First-principles data

At the TM level, HfO$_4$Sn (Cmmm) shows a calculated band gap of 2.49 eV. At the r2SCAN+D3(BJ) level, NiPdTe$_4$ (P2/m) shows a shortest Pd–X distance (X in the first shell) of 2.692 angstrom and a maximum distance from Pd to its first-shell neighbors of 2.704 angstrom. At the PET-OMAD-S (machine-learned potential) level, Al$_3$As$_4$Ga (P3m1) (remark: without LO-TO splitting) shows an ω$_{max}$(Γ) of 368 1/cm. According to TM, MoRu$_4$Y$_3$ (P4/mmm) has a mean atomic volume of 18.0 A^3/atom.